DFT results

formula & symmetry & case & theory & remark & result \\
\hline
reaction Ir(C2H4)2Cp(g) + AlCl3(g) + 2 H2(g) → IrAl(s) + CpH(g) + 2 C2H4(g) + 3 HCl(g) & - & - & r²SCAN+rVV10//rev-vdW-DF2 & this method missed its lab check, putting depositions too far uphill & electronic reaction energy 1.14 eV; reaction free energy with each gas at 1 bar (200 °C) -0.40 eV; reaction free energy with each gas at 1 bar (300 °C) -0.72 eV; reaction free energy with each gas at 1 bar (400 °C) -1.03 eV \\
amorphous indium gallium zinc oxide with an atomic ratio of In:Ga:Zn = 3:2:1 & - & Ga atom (bonded to 5 O at 1.81 to 2.01 Å), defect-free, quenched sample 1 & r²SCAN with semicore states & such values missed their lab check; a learned potential made the glass; the sign means little, as η is near 1 & quadrupole coupling C_Q of ⁷¹Ga 24.8 MHz \\
layered hexagonal phase of GaN containing calcium at 4.17% and tantalum at 2.08% of the cation sites, constrained to stay flat & - & stress-free, one quasi-random Ga45Ca2TaN48 cell & HSE06 on r²SCAN+rVV10 geometries & not checked against measurements & highest filled level relative to the wurtzite phase's (aligned at the anions) 0.47 eV; lowest empty level relative to the wurtzite phase's (aligned at the anions) -0.01 eV \\
rearranged configuration of a-SiO2 with surface OH after HCl adsorption at 1.4 molecules/nm² & - & 1.45 nm² cell & r²SCAN+rVV10 & a rebuilt layer, which a real surface needn't reach; from a provisional projection; one patch of a glass that a learned potential made & mean Cl-Si ICOHP (added Cl bonded to 1 Si) -8.22 eV; mean Cl-Si bond order ICOBI (added Cl bonded to 1 Si) 0.91 \\
F + Cd system (two neutral atoms in free space) & - & lowest electronic state found, head-on collision, by centre-of-mass energy & scalar-relativistic LDA & not checked against measurements & distance of closest approach (at 1000 eV) 0.4756 Å; distance of closest approach (at 3000 eV) 0.3099 Å \\
amorphous In-Ga-Zn oxide (In:Ga:Zn = 1:3:6) & - & O atom (neighbours Ga at 1.83 Å (which has 3 O), Ga at 2.04 Å (5 O), In at 2.17 Å (5 O), Zn at 2.39 Å (5 O); 3.08 Å from the defect) at an O vacancy (charge +1; the missing O was bonded to 2 Ga and 1 Zn; nearest metals Ga at 1.7 Å, Ga at 1.8 Å, Zn at 2.6 Å, Zn at 3.2 Å and Ga at 3.3 Å) & LAK on r²SCAN geometries & not checked against measurements; a learned potential made the glass; this form is never the stable one in HSE06 & isotropic ¹⁷O hyperfine coupling -23.5 MHz; principal ¹⁷O hyperfine value (smallest in size) -10.5 MHz; principal ¹⁷O hyperfine value (middle in size) -11.2 MHz; principal ¹⁷O hyperfine value (largest in size) -48.9 MHz \\
initially bare Pt(111), after adsorbing 7.5 Br per nm² & - & reaction Br(g) → Br(surface), 0.80 nm² cell & r²SCAN+rVV10 & this method missed its lab check; a rebuilt layer, which a real surface needn't reach; r2SCAN+rVV10's magnetism here may be an artefact & mean reaction energy (from zero up to this coverage) -2.62 eV \\
reaction CH2CHCHCH2O* + O* → CH2CHCCH2O* + OH* on the Ru(10-15) surface & - & - & optB88-vdW//rev-vdW-DF2 & the same calculation in rev-vdW-DF2 missed its lab check & activation barrier from the separately adsorbed reactants 2.02 eV \\
RhSi & P213 & free-standing 1.06 nm diameter [100] nanowire, 32 atoms per repeat, as Rh16Si16 & r2SCAN & this method missed its lab check on elements' work functions & work function 4.79 eV \\
HfSi2 & Cmcm & slip by [100] on (001), between atomic planes 1.82 Å apart, axes c < a < b & r2SCAN & not checked against measurements & unstable stacking fault energy (also relaxed sideways) 1375 mJ/m²; fraction of the slip at the energy's maximum (also relaxed sideways) 0.67 \\
non-polar Pbcn phase of Hf0.5Zr0.5O2 with 3.12% of the cations replaced by Pb and 1.56% of the O sites vacant for charge compensation & - & stress-free, one quasi-random Zr16Hf15PbO63 cell & r²SCAN+rVV10 & - & volume per cation site 36.60 Å³ \\
bare TiN(100) & - & Ta atom (bonded to 5 N, and to N of the surface) of intact adsorbed Ta(NMe2)5, coverage 0.86 per nm² & r²SCAN ΔSCF on r²SCAN+rVV10 geometries & its lab check passed, but had no case like this; its calibration, in a metal, may not carry over; less sure for a transition metal in a compound & core-level Ta 4f7/2 binding energy (from the Fermi level, calibrated to one measured line) 24.44 eV \\
wurtzite AlN with Be on 8.33% of the cation sites and Ge on 8.33% of the cation sites & - & stress-free, one quasi-random Al40Be4Ge4N48 cell & PBEsol & the same calculation in HSE06 missed its lab check & calculated band gap (counting any defect levels) 3.2 eV \\
amorphous In-Ga-Zn oxide (In:Ga:Zn = 1:2:1) & - & O atom (bonded to 3 In and 1 Ga; 3.24 Å from the defect) at an O vacancy holding two H (charge 0; as two H on metals; the missing O was bonded to 1 Ga and 3 Zn; nearest metals Zn at 1.7 Å, Zn at 1.9 Å, Zn at 1.9 Å, Ga at 2.4 Å and In at 3.5 Å) & r2SCAN & not checked against measurements; a learned potential made the glass; includes a lasting rearrangement of the glass; with the core hole its sign may differ & initial-state O 1s binding-energy shift (relative to its element's mean in the defect-free film) 0.39 eV; initial-state O 1s binding-energy shift (relative to the same atom without the defect) 0.06 eV \\
glassy Si2N2O & - & reaction Si-O + H2 → Si-H + H-O of one molecule with one Si-O bond, at one 1.63 Å bond picked for a low transition state, with the attacked Si bonded to 3 O and 1 N, and the leaving O to 2 Si at an angle of 120° to the bond, in the product & r²SCAN+rVV10 & a learned potential made the glass; the attacked bond doesn't fully break & Bader charge of the attacked Si 3.10 e; Bader charge of the leaving O -1.56 e; Bader charge of the molecule's attacking H -0.65 e; Bader charge of the transferred H 0.68 e \\
gas-phase formation of TaH(CH3)2Cl2 and BH2CH3 from Ta(CH3)3Cl2 and BH3 via ligand exchange & - & - & collision theory for hard spheres 5 Å across & not checked against measurements; no saddle was found, and the real rate may be far lower & log10 of an upper bound on the rate constant in cm³ molecule⁻¹ s⁻¹ (100 °C, high-pressure limit) -9.2; log10 of an upper bound on the rate constant in cm³ molecule⁻¹ s⁻¹ (200 °C, high-pressure limit) -9.2; log10 of an upper bound on the rate constant in cm³ molecule⁻¹ s⁻¹ (300 °C, high-pressure limit) -9.1; log10 of an upper bound on the rate constant in cm³ molecule⁻¹ s⁻¹ (400 °C, high-pressure limit) -9.1 \\